Computed values

| formula | space group | system | functional | substitution energy [eV] |
|---|---|---|---|---|
| TiP-type ZrAs | P63/mmc | Sn substituting for As (site 2 of 2), 1 in 16 | PET-OMAD-S (machine-learned potential) | 1.46 |
| Ta2O5 | Cmmm, No. 65 | arsenic substituting for oxygen (AsO) (site 3 of 3), 1 in 20 | r2SCAN | 6.96 |